{"compound": "aluminum nitride (AlN)", "system": "palladium substituting for aluminum (PdAl), charge +1, spin 1, about C3v symmetry, nucleus: Al with 4 N at 1.87 to 1.93 Å, 3.19 Å from the atom with the most spin, mean of 3 alike", "method": "r2SCAN on HSE06 geometries", "²⁷Al quadrupolar coupling constant [MHz]": 4.00, "spin-up minus spin-down electron count in the atom's Voronoi cell [electrons]": 0.003}
{"compound": "α-Al2O3", "system": "yttrium–magnesium complex (YAl–MgAl), charge +1, spin 1, about C1 symmetry, nucleus: Al with 6 O at 1.83 to 2.01 Å, 1.88 Å from the atom with the most spin", "method": "DD-PBE0 on HSE06 geometries", "²⁷Al quadrupolar coupling constant [MHz]": -2.91, "spin-up minus spin-down electron count in the atom's Voronoi cell [electrons]": -0.009}